At the PET-MAD-S 1.6+D3(BJ) (machine-learned potential) level, rock-salt BaTe (Fm-3m, No. 225) (-0.75% biaxial strain in the (001) plane) shows an energy relative to the unstrained cell of 1.195 meV/atom and a mean in-plane stress, positive in tension of -0.638 GPa.

At the PET-MAD-S 1.6 (machine-learned potential) level, MgCd3S3Se (P3m1, No. 156) (-1.2% biaxial strain in the (0001) plane) shows an energy relative to the unstrained cell of 2.071 meV/atom and a mean in-plane stress, positive in tension of -1.081 GPa.

According to r²SCAN, Li2Mg2TlGaO6 (C2) (-0.75% biaxial strain in the (001) plane) has an energy relative to the unstrained cell of 1.077 meV/atom and a mean in-plane stress, positive in tension of -2.351 GPa.

According to PET-OMat-S (machine-learned potential), FeSi-type CoSi (+2.4% uniaxial strain along [110]) has an energy relative to the unstrained cell of 5.534 meV/atom and a uniaxial stress, positive in tension of 6.626 GPa.

At the HSEsol level, PtNi5 (P-6m2, No. 187) (-0.75% biaxial strain in the (0001) plane) (remark: doubtful) shows an energy relative to the unstrained cell of 64.03 meV/atom and a mean in-plane stress, positive in tension of 0.716 GPa.

At the SevenNet-0 (machine-learned potential) level, Sc2ZrPdPt2 (C2/c) (+2% biaxial strain in the (001) plane, other dimensions held) shows an energy relative to the unstrained cell of 13.10 meV/atom and a mean in-plane stress, positive in tension of 5.071 GPa.

At the GGA-PBEsol level, In3AlP2As2 (Amm2, No. 38) (+1.5% uniaxial strain along [001]) shows an energy relative to the unstrained cell of 1.028 meV/atom and a uniaxial stress, positive in tension of 0.882 GPa.

At the GFN1-xTB (tight binding) level, GaAlP2 (P-4m2, No. 115) (+3% uniaxial strain along [100]) shows an energy relative to the unstrained cell of 5.873 meV/atom and a uniaxial stress, positive in tension of 2.824 GPa.